Simulation summary

DFT-PBE run on L12 Fe₃Ni (remark: doubtful: the cell and its end members may not have kept one structure) finished: ΔH_mix from the Fm3̄m end members Fe and Ni = -67.88 meV/atom
vdW-DF-cx run on L10 FeNi [P4/mmm, #123] (remark: doubtful: the cell and its end members may not have kept one structure) finished: ΔH_mix from the Fm3̄m end members Fe and Ni = -89.47 meV/atom
DFT-PBE run on L12 FeNi₃ (remark: doubtful: the cell and its end members may not have kept one structure) finished: ΔH_mix from the Fm3̄m end members Fe and Ni = -128.1 meV/atom